Computed values

Formula; Space group; Case; Functional; Remark; Isotropic hyperfine constant A_iso of ²³Na [MHz]; Axial component (A∥ − A_iso)/2 of the sodium-23 hyperfine tensor [MHz]
β-Ga2O3; C2/m; Na on Ga's site, charge -1, spin 1/2, on the Ga site with 6 O at a mean 2.00 Å, about C1 symmetry, nucleus: Na with 6 O at 2.11 to 2.28 Å, part of the defect, 2.28 Å from the atom with the most spin; PBEsol on HSE06 geometries; the isotropic part lacks core polarization; -2.94; 1.44